1. In-Zn-O in the amorphous phase (In:Zn at. ratio 1:5), O atom (neighbours Zn at 1.91 Å (which has 3 O), Zn at 1.98 Å (4 O), Zn at 2.05 Å (4 O), In at 2.27 Å (5 O); 1.65 Å from the defect) at an O vacancy (charge +2; the missing O was bonded to 4 Zn; nearest metals Zn at 1.9 Å, Zn at 2.2 Å, Zn at 2.5 Å, Zn at 2.5 Å and Zn at 3.3 Å): LAK with a full core hole on r²SCAN geometries (remark: such values missed their lab check; a learned potential made the glass) O K-edge absorption onset shift relative to the same atom without the defect 0.22 eV, defect-induced shift of the same atom's O K-edge absorption centroid -0.32 eV
2. Ga-Zn-O in the amorphous phase (Ga:Zn at. ratio 5:1), O atom (neighbours Ga at 1.89 Å (which has 4 O), Ga at 1.90 Å (4 O), Ga at 2.02 Å (5 O), Ga at 2.05 Å (5 O); 3.69 Å from the defect) at an O vacancy (charge +2; the missing O was bonded to 3 Ga; nearest metals Ga at 1.8 Å, Ga at 1.9 Å, Ga at 2.6 Å, Ga at 3.2 Å and Ga at 3.3 Å): r²SCAN with a full core hole (remark: such values missed their lab check; a learned potential made the glass; includes a lasting rearrangement of the glass) O K-edge absorption onset shift relative to the same atom without the defect 0.66 eV, defect-induced shift of the same atom's O K-edge absorption centroid -0.11 eV
3. amorphous phase of In-Ga-Zn-O with 5:1:6 cation stoichiometry, O atom (neighbours Ga at 1.86 Å (which has 4 O), In at 2.13 Å (4 O), In at 2.19 Å (5 O); 1.49 Å from the defect) at an O vacancy (charge +2; the missing O was bonded to 2 In and 1 Ga; nearest metals Ga at 1.8 Å, In at 2.4 Å, In at 2.6 Å, Zn at 3.2 Å and In at 3.5 Å): r²SCAN with a full core hole (remark: such values missed their lab check; a learned potential made the glass) O K-edge absorption onset shift relative to the same atom without the defect 0.29 eV, defect-induced shift of the same atom's O K-edge absorption centroid -0.30 eV
4. amorphous InGaZnO4 (a-InGaZnO4), O atom (neighbours Ga at 1.87 Å (which has 4 O), Zn at 1.95 Å (4 O), Zn at 2.24 Å (5 O), In at 2.26 Å (6 O); 2.58 Å from the defect) at an O vacancy (charge +2; the missing O was bonded to 1 In, 1 Ga and 2 Zn; nearest metals Zn at 2.2 Å, Zn at 2.4 Å, Ga at 2.5 Å, In at 2.6 Å and Ga at 3.5 Å): r²SCAN with half a core hole (remark: such values missed their lab check; a learned potential made the glass) O K-edge absorption onset shift relative to the same atom without the defect -0.30 eV, defect-induced shift of the same atom's O K-edge absorption centroid -0.18 eV